We ran DFT (r2SCAN) on Rh2In3 intermetallic (space group P-3m1, No. 164) (at a pressure of 8 GPa) and found that its density of electronic states g(E) within roughly 0.2 eV on either side of the Fermi level is 0.580 states/eV per atom.